Calculated properties

When layered perovskite neodymium dititanate is calculated with PBEsol+DMFT at 600 K (remark: 4f levels left out), the magnetic-ion contribution to the states at the poorer edge of the DMFT gap (0 if there is no gap or a wide band sets it) is 0.00 %. We ran hybrid DFT (HSE06) on palmierite-type Ba3Nb2O8 and found that its computed smallest valence-to-conduction band separation at the same k-point is 6.23 eV, its crystallographic density D_x is 5.30 g/cm3 and its decomposition energy ΔE_d (compound minus competing phases) is 8 meV atom⁻¹. When CrReOF5·4H2O in P2_1 is calculated with r²SCAN+U+rVV10, the elastic shear modulus is 28 GPa and the Young's modulus E is 69 GPa. We ran HSE06+D3 on As4S3 in Pnma and found that its formation energy from the elements is -0.07 eV per atom. We ran DFT (r2SCAN) on CaAg2O4 in I4_1/a and found that its crystallographic density D_x is 5.99 g/cm3, its decomposition energy ΔE_d (compound minus competing phases) is -61 meV atom⁻¹ and its atomisation energy per atom is 3.85 eV per atom. When V5SiC2 in Cmcm is calculated with DFT (r2SCAN), the formation energy from the elements is -0.60 eV per atom. When Ti3W2MoB4 in Amm2 is calculated with PBEsol+DMFT at 600 K with a fixed double counting, paramagnetic, the DMFT bandgap E_g in the PM phase is 0.0 eV, the DMFT mass enhancement is 1.09, the γ per formula unit (DMFT) is 8.5 mJ/(mol K²), the DMFT local moment μ_loc (instantaneous) is 1.718 Bohr magnetons and the long-time μ_loc (DMFT) is 0.09 Bohr magnetons. We ran DFT (r2SCAN) on TaAlB in Cmcm and found that its elastic shear modulus is 139 GPa and its Young's modulus E is 341 GPa. When Ti4Co4Si7 in I4/mmm is calculated with r²SCAN+DMFT at 600 K with a fixed double counting, paramagnetic, the DMFT bandgap E_g in the PM phase is 0.0 eV, the DMFT mass enhancement is 1.18, the γ per formula unit (DMFT) is 16.8 mJ/(mol K²), the largest DMFT instantaneous on-site magnetic moment (z component) is 1.61 Bohr magnetons and the maximum single-axis long-lived local moment of the paramagnetic phase from DMFT is 0.10 Bohr magnetons. When Cs2BeO2 in P21/c is calculated with DFT (r2SCAN), the formation energy from the elements is -1.96 eV per atom. When C14 Ti2Ni3Si is calculated with DFT (r2SCAN), the crystallographic density D_x is 6.71 g/cm3, the decomposition energy ΔE_d (compound minus competing phases) is 19 meV atom⁻¹, the atomisation energy per atom is 5.30 eV per atom and the DOS at E_F is 0.86 per eV per atom. When MgZrF6 in Fm-3m is calculated with AFQMC on the volume (with the RPA's size correction), the auxiliary-field QMC bulk modulus B is 77.5 GPa, the volume from auxiliary-field quantum Monte Carlo is 15.72 Å³/atom and the auxiliary-field quantum Monte Carlo correction to the volume is -1.0 %.